Computed values

r2SCAN+rVV10 run on SiHMe3 adsorbed on W(110), with half a layer of O in threefold hollows (2×1), not dissociated, surface concentration 0.88E14 cm-2 finished: closest bonding distance of adsorbate H to surface W = 1.95 angstrom, largest change in Si-H bond length on adsorption = 0.087 angstrom, largest change in Si-C bond length on adsorption = -0.017 angstrom